First-principles data

Q: What does r2SCAN meta-GGA give for a Ga atom (bonded to 4 O; 3.61 Å from the defect) at an O vacancy (charge +2; the missing O was bonded to 2 In and 2 Zn; nearest metals In at 2.0 Å, Zn at 2.5 Å, In at 2.6 Å, Zn at 3.1 Å and Zn at 3.3 Å) in low-density a-InGaZnO<sub>4</sub> model with ρ = 5.53 g·cm⁻³ (remark: not checked against measurements; a learned potential made the glass; includes a lasting rearrangement of the glass; without the cell's charged background, about 0.2 eV higher per unit of positive charge; with the core hole its sign may differ)?
A: The initial-state Ga 1s core-level binding energy shift relative to the Ga average in the defect-free film is 0.36 eV and the Ga 1s binding energy shift in the initial-state approximation, relative to the same atom without the defect is -0.16 eV.

Task: estimate the r2SCAN meta-GGA result for a Ga atom (bonded to 5 O; 3.26 Å from the defect) at interstitial H (charge +1; as a hydroxyl; nearest metals Ga at 2.3 Å, Ga at 2.4 Å, Ga at 2.4 Å, Ga at 2.8 Å and Ga at 3.0 Å) in Ga<sub>2</sub>O<sub>3</sub> with an amorphous structure (remark: not checked against measurements; a learned potential made the glass; without the cell's charged background, about 0.2 eV higher per unit of positive charge; with the core hole its sign may differ).
Answer: initial-state Ga 1s core-level binding energy shift relative to the Ga average in the defect-free film 0.25 eV and Ga 1s binding energy shift in the initial-state approximation, relative to the same atom without the defect 0.17 eV

Q: What does r2SCAN meta-GGA give for a Ga atom (bonded to 4 O; 2.65 Å from the defect) at interstitial H (charge -1; as a hydroxyl; nearest metals Zn at 2.2 Å, In at 2.5 Å, In at 2.6 Å, Ga at 2.7 Å and Zn at 2.7 Å) in amorphous oxide with a metal composition of In:Ga:Zn = 2:2:1 (remark: not checked against measurements; a learned potential made the glass; metals trap two of the electrons, and in HSE06 such forms are almost never as stable as charge +1; includes a lasting rearrangement of the glass; without the cell's charged background, about 0.2 eV higher per unit of positive charge; with the core hole its sign may differ)?
A: The initial-state Ga 1s core-level binding energy shift relative to the Ga average in the defect-free film is 0.07 eV and the Ga 1s binding energy shift in the initial-state approximation, relative to the same atom without the defect is 0.22 eV.

Q: What does r2SCAN meta-GGA give for a Ga atom (bonded to 4 O; 2.70 Å from the defect) at an O vacancy (charge +2; the missing O was bonded to 2 In, 1 Ga and 1 Zn; nearest metals Zn at 2.0 Å, In at 2.3 Å, In at 2.4 Å, Ga at 2.5 Å and Ga at 2.7 Å) in amorphous oxide with a metal composition of In:Ga:Zn = 4:2:3 (remark: not checked against measurements; a learned potential made the glass; without the cell's charged background, about 0.2 eV higher per unit of positive charge; with the core hole its sign may differ)?
A: The initial-state Ga 1s core-level binding energy shift relative to the Ga average in the defect-free film is -0.03 eV and the Ga 1s binding energy shift in the initial-state approximation, relative to the same atom without the defect is -0.09 eV.

Task: estimate the r2SCAN meta-GGA result for a Ga atom (neighbours O at 1.80, 1.85 and 1.86 Å; H at 1.58 Å; nearest metal Zn at 2.98 Å; 1.58 Å from the defect) at an O vacancy holding one H (charge -1; as H on metal; the missing O was bonded to 3 Ga; nearest metals Ga at 1.4 Å, Zn at 2.0 Å, Ga at 2.3 Å, Zn at 3.0 Å and Ga at 3.2 Å) in amorphous oxide with a metal composition of In:Ga:Zn = 1:2:1 (remark: not checked against measurements; a learned potential made the glass; metals trap two of the electrons, and in HSE06 such forms are almost never as stable as charge +1; without the cell's charged background, about 0.2 eV higher per unit of positive charge; with the core hole its sign may differ).
Answer: initial-state Ga 1s core-level binding energy shift relative to the Ga average in the defect-free film -0.01 eV and Ga 1s binding energy shift in the initial-state approximation, relative to the same atom without the defect -0.08 eV

Task: estimate the r2SCAN meta-GGA result for a Ga atom (bonded to 4 O; 2.90 Å from the defect) at interstitial H (charge -1; as a hydroxyl; nearest metals Ga at 2.4 Å, Ga at 2.7 Å, In at 2.7 Å, Ga at 2.9 Å and Ga at 3.6 Å) in amorphous In-Ga oxide (In:Ga = 1:5) (remark: not checked against measurements; a learned potential made the glass; metals trap two of the electrons, and in HSE06 such forms are almost never as stable as charge +1; includes a lasting rearrangement of the glass; without the cell's charged background, about 0.2 eV higher per unit of positive charge; with the core hole its sign may differ).
Answer: initial-state Ga 1s core-level binding energy shift relative to the Ga average in the defect-free film -0.14 eV and Ga 1s binding energy shift in the initial-state approximation, relative to the same atom without the defect -0.02 eV

Task: estimate the r2SCAN meta-GGA result for a Ga atom (bonded to 4 O and 1 H; to 4 O without the defect; 2.19 Å from the defect) at interstitial H (charge -1; as H on metal; nearest metals Ga at 1.6 Å, Ga at 2.2 Å, Ga at 3.2 Å, Ga at 3.3 Å and In at 3.4 Å) in amorphous oxide with a metal composition of In:Ga:Zn = 1:4:1 (remark: not checked against measurements; a learned potential made the glass; usually not the lowest form at this charge; includes a lasting rearrangement of the glass; without the cell's charged background, about 0.2 eV higher per unit of positive charge; with the core hole its sign may differ).
Answer: initial-state Ga 1s core-level binding energy shift relative to the Ga average in the defect-free film -0.10 eV and Ga 1s binding energy shift in the initial-state approximation, relative to the same atom without the defect 0.21 eV

Q: What does r2SCAN meta-GGA give for a Ga atom (bonded to 4 O; 3.72 Å from the defect) at an O vacancy holding one H (charge +1; as H on metal; the missing O was bonded to 2 In, 1 Ga and 1 Zn; nearest metals In at 2.1 Å, In at 2.3 Å, Ga at 2.3 Å, Zn at 3.0 Å and Zn at 3.4 Å) in amorphous oxide with a metal composition of In:Ga:Zn = 2:1:3 (remark: not checked against measurements; a learned potential made the glass; without the cell's charged background, about 0.2 eV higher per unit of positive charge; with the core hole its sign may differ)?
A: The initial-state Ga 1s core-level binding energy shift relative to the Ga average in the defect-free film is -0.13 eV and the Ga 1s binding energy shift in the initial-state approximation, relative to the same atom without the defect is 0.05 eV.

Q: What does r2SCAN meta-GGA give for a Ga atom (with a share of the trapped electrons; neighbours O at 1.88, 1.90 and 1.94 Å; nearest metal Ga at 2.36 Å; 1.5 Å from the defect) at an O vacancy (charge 0; the missing O was bonded to 3 Ga; nearest metals Ga at 1.5 Å, Ga at 1.7 Å, Ga at 2.7 Å, Zn at 3.1 Å and Zn at 3.2 Å) in a-Ga-Zn-O (cation ratio Ga:Zn = 1:1) (remark: not checked against measurements; a learned potential made the glass; with the core hole its sign may differ)?
A: The initial-state Ga 1s core-level binding energy shift relative to the Ga average in the defect-free film is 0.09 eV and the Ga 1s binding energy shift in the initial-state approximation, relative to the same atom without the defect is -0.02 eV.

Task: estimate the r2SCAN meta-GGA result for a Ga atom (bonded to 5 O; to 4 O without the defect; 3.39 Å from the defect) at interstitial H (charge -1; as a hydroxyl; nearest metals Zn at 2.6 Å, Ga at 2.6 Å, Ga at 2.7 Å, In at 3.3 Å and In at 3.3 Å) in amorphous oxide with a metal composition of In:Ga:Zn = 1:3:2 (remark: not checked against measurements; a learned potential made the glass; metals trap two of the electrons, and in HSE06 such forms are almost never as stable as charge +1; without the cell's charged background, about 0.2 eV higher per unit of positive charge; with the core hole its sign may differ).
Answer: initial-state Ga 1s core-level binding energy shift relative to the Ga average in the defect-free film -0.05 eV and Ga 1s binding energy shift in the initial-state approximation, relative to the same atom without the defect -0.34 eV

Q: What does r2SCAN meta-GGA give for a Ga atom (bonded to 5 O; 3.52 Å from the defect) at interstitial H (charge +1; as a hydroxyl; nearest metals Ga at 2.5 Å, Ga at 2.5 Å, Ga at 2.7 Å, Ga at 3.3 Å and Ga at 3.5 Å) in amorphous In-Ga oxide (In:Ga = 1:2) (remark: not checked against measurements; a learned potential made the glass; without the cell's charged background, about 0.2 eV higher per unit of positive charge; with the core hole its sign may differ)?
A: The initial-state Ga 1s core-level binding energy shift relative to the Ga average in the defect-free film is -0.15 eV and the Ga 1s binding energy shift in the initial-state approximation, relative to the same atom without the defect is 0.06 eV.

Task: estimate the r2SCAN meta-GGA result for a Ga atom (bonded to 4 O; 3.71 Å from the defect) at an O vacancy holding one H (charge +1; as H on metal; the missing O was bonded to 1 In, 1 Ga and 1 Zn; nearest metals Ga at 1.8 Å, In at 2.3 Å, Zn at 2.6 Å, Ga at 3.3 Å and Zn at 3.5 Å) in amorphous oxide with a metal composition of In:Ga:Zn = 2:1:1 (remark: not checked against measurements; a learned potential made the glass; without the cell's charged background, about 0.2 eV higher per unit of positive charge; with the core hole its sign may differ).
Answer: initial-state Ga 1s core-level binding energy shift relative to the Ga average in the defect-free film -0.10 eV and Ga 1s binding energy shift in the initial-state approximation, relative to the same atom without the defect 0.15 eV

Q: What does r2SCAN meta-GGA give for a Ga atom (bonded to 4 O; 3.56 Å from the defect) at an O vacancy holding two H (charge +2; as one H on metal and a hydroxyl; the missing O was bonded to 1 In, 1 Ga and 2 Zn; nearest metals In at 2.0 Å, Zn at 2.2 Å, Zn at 2.4 Å, Ga at 2.6 Å and Zn at 3.5 Å) in amorphous oxide with a metal composition of In:Ga:Zn = 1:1:2 (remark: not checked against measurements; a learned potential made the glass; includes a lasting rearrangement of the glass; without the cell's charged background, about 0.2 eV higher per unit of positive charge; with the core hole its sign may differ)?
A: The initial-state Ga 1s core-level binding energy shift relative to the Ga average in the defect-free film is 0.49 eV and the Ga 1s binding energy shift in the initial-state approximation, relative to the same atom without the defect is -0.08 eV.

Task: estimate the r2SCAN meta-GGA result for a Ga atom (bonded to 5 O; 3.79 Å from the defect) at an O vacancy (charge +2; the missing O was bonded to 1 In, 1 Ga and 1 Zn; nearest metals In at 2.8 Å, Zn at 2.9 Å, Ga at 3.1 Å, In at 3.3 Å and Ga at 3.5 Å) in amorphous oxide with a metal composition of In:Ga:Zn = 2:3:1 (remark: not checked against measurements; a learned potential made the glass; includes a lasting rearrangement of the glass; without the cell's charged background, about 0.2 eV higher per unit of positive charge; with the core hole its sign may differ).
Answer: initial-state Ga 1s core-level binding energy shift relative to the Ga average in the defect-free film 0.22 eV and Ga 1s binding energy shift in the initial-state approximation, relative to the same atom without the defect 0.05 eV

Q: What does r2SCAN meta-GGA give for a Ga atom (bonded to 4 O; 3.31 Å from the defect) at an O vacancy holding one H (charge +1; as H on metal; the missing O was bonded to 3 In and 1 Ga; nearest metals In at 2.2 Å, In at 2.3 Å, Zn at 2.8 Å, In at 2.8 Å and Ga at 3.3 Å) in amorphous oxide with a metal composition of In:Ga:Zn = 4:1:1 (remark: not checked against measurements; a learned potential made the glass; without the cell's charged background, about 0.2 eV higher per unit of positive charge; with the core hole its sign may differ)?
A: The initial-state Ga 1s core-level binding energy shift relative to the Ga average in the defect-free film is -0.07 eV and the Ga 1s binding energy shift in the initial-state approximation, relative to the same atom without the defect is -0.06 eV.

Q: What does r2SCAN meta-GGA give for a Ga atom (bonded to 4 O; 3.48 Å from the defect) at an O vacancy holding two H (charge +2; as one H on metal and a hydroxyl; the missing O was bonded to 1 In, 1 Ga and 2 Zn; nearest metals Zn at 1.7 Å, Ga at 2.0 Å, Zn at 2.1 Å, In at 3.0 Å and Ga at 3.4 Å) in amorphous oxide with a metal composition of In:Ga:Zn = 3:1:2 (remark: not checked against measurements; a learned potential made the glass; includes a lasting rearrangement of the glass; without the cell's charged background, about 0.2 eV higher per unit of positive charge; with the core hole its sign may differ)?
A: The initial-state Ga 1s core-level binding energy shift relative to the Ga average in the defect-free film is 0.09 eV and the Ga 1s binding energy shift in the initial-state approximation, relative to the same atom without the defect is 0.02 eV.